Within rev-vdW-DF2, Al(CH3) adsorbed on Al/Ni-terminated NiAl(110) is found to have a shortest Al–Ni bond length between adsorbate and surface of 2.37 Å, a shortest bond between an Al atom of the adsorbate and an Al atom of the surface of 2.80 Å, an internal Al-C bond length of the adsorbate of 1.96 Å and an internal C-H bond length of the adsorbate of 1.10 Å.